First-principles data

| crystal | symmetry | case | functional | IP [eV] |
|---|---|---|---|---|
| Na3BrI2 | Immm | (100) surface, 11.0 Å film | TASK | 6.00 |
| Rb2ZrCl4Br2(010) surface | #12 | 3.6 Å thick film | HSE06 hybrid DFT | 7.62 |
| Cd3HgTe4(11-20) surface | #156 | 6.9 Å thick film | HISS | 6.07 |
| Fr2SnI4 | I4/mmm | (100) surface, 12.3 Å film | HISS | 5.23 |
| In3BAs2Sb2 | Cm | (010) surface, 10.5 Å film | DFT (PBEsol) | 4.73 |
| MgHg3SeTe3(11-20) surface | #160 | 11.3 Å thick film | MS-PBEl | 5.12 |
| ZnWO4 | - | (001) surface slab, ~8 Å thick ({101} of the parent tetragonal lattice), outermost O replaced by S | GAM | 6.69 |
| Fr5HF4(001) surface | #87 | 9.2 Å thick film | r2SCAN+D4 | 3.32 |